formula & space group & system & theory & ionization energy [eV] \\
\hline
ZnBeMgTe$_3$(11-20) slab & P3m1 & 6.4 Å thick film & HISS+SOC & 6.1 \\
Mg3Pb4Se7 & C2/m & (100) surface, 8.3 Å film & PBEsol & 5.1 \\
NiMnF$_6$(11-20) slab & R-3 & 12.4 Å thick film & r²SCAN+rVV10 & 8.3 \\
HgSe (mercury selenide) & - & neutral V$_{Hg}$ defect in a sheet, 32-atom supercell & r2SCAN & 5.6 \\